Sr2Rh3Ge2 (Pmma) by r2SCAN → bare plasma frequency ωpl 2.49 eV, Fermi-surface rms average of vF 3.27 ×10⁵ m/s, figure of merit ρ0λ 27.7 ×10⁻¹⁶ Ω m², minimum plasma frequency 2.23 eV, maximum plasma frequency 2.71 eV, resistivity–mean free path product along the best axis 23.9 ×10⁻¹⁶ Ω m²
Ca5MgIn6 (Immm) by r2SCAN → Ca 3d partial density of states at the Fermi level per eV per Ca atom 0.25, In 5s partial density of states at the Fermi level per eV per In atom 0.046, In 5p partial density of states at the Fermi level per eV per In atom 0.35